DFT results

According to rev-vdW-DF2, 1T-PdS2 (space group P-3m1) has a ρ of 5.508 g/cc, a mean distance to the closest neighbouring atom of 2.409 Å, a unit cell dimension a of 3.587 Å, a c lattice constant of 4.613 Å and an average S-site bond length (3 nearest neighbors) of 2.409 Å. In the lab, PdS2 (Pbca) shows a density of 4.91 g/cm³.
At the PBEsol level, Mn7NaO7F (space group P3m1) (+1.6% axial strain along [0001] at fixed cross-section) (remark: not the ground state) shows a maximum atom-resolved spin moment of 4.460 Bohr magnetons.
At the PBE level, W7Mo (space group C2/m) (+1.5% biaxial strain in the (001) plane, other dimensions held) shows a theoretical band-gap energy of 0.0 eV.
According to PET-MAD-S 1.6 (machine-learned potential), CuIn2AsS2 (space group I-4m2) (on the lattice of CuIn2SbS2) (remark: without LO-TO splitting) has an ω_max(Γ) of 276 cm-1.